First-principles data

alpha-cristobalite SiO2 (101) surface carrying 4.9 × 10¹⁴ single silanols/cm², band of the bend of OH bonded to Si (mixed with the Si-O stretch of OH bonded to Si; motion of the slab's own bonds; one mode per cell) at the reacting site after the step O-Hf(C5H5)(NMe2)2* → O-HfH(C5H5)(NMe2)* + MeN=CH2 (earlier: HfCp(NMe2)3 binds at O-H and loses NMe2 as HNMe2), in-plane cell area of 1.6 nm² by r2SCAN+rVV10 (remark: such values missed their lab check in r2SCAN+rVV10; the product may have lower forms) → harmonic vibrational frequency 1000 1/cm